Computed values

VPt3 (Pm-3m, #221), +3% strain along [001], no Poisson relaxation / HISS / DOS near EF (about ±0.2 eV): 0.329 states/eV per atom / spin polarization near the Fermi level: 60.27 % / maximum spin magnetic moment on a single atom: 2.022 μ_B / E(ε) − E(0): 15.49 meV/atom / applied uniaxial stress (σ > 0 for tension): 10.34 GPa; vs measured: unstrained VPt3 (phase not stated): ordered moment 1 μB (for V, 1.7 K, atomically ordered)
ZrNb2C (Cmmm, #65) / SG4 / DOS near EF (about ±0.2 eV): 0.593 states/eV per atom / average Fermi velocity: 3.262 10⁵ m/s